Simulation summary

Q: What does non-SCC DFTB (tight binding) give for fluorite-type SiO2 [Fm-3m]?
A: The ΔE relative to P6222 is 1592 meV atom⁻¹.